{"compound": "fluorinated wurtzite ZnO (10-10) surface with an F coverage of 11.9 nm⁻²", "system": "ligand transfer F* + AlCl(CH3)2 → Cl* + AlF(CH3)2, which hands Cl to a top Zn atom (originally bonded to 4 F and 1 O), 1.34 nm² cell", "method": "r2SCAN+rVV10", "remark": "the surface is metastable, as it has a lower form", "Cl-Zn separation at the saddle point (bond formed in the reaction) [Å]": 2.33, "Al-F separation at the saddle point (bond formed in the reaction) [Å]": 1.73, "aluminum-chlorine distance in the transition-state geometry, for the bond that breaks [Å]": 2.86, "fluorine-zinc distance in the transition-state geometry, for the bond that breaks [Å]": 2.22, "lower bound on ν‡, the imaginary frequency at the saddle point [cm⁻¹]": 54}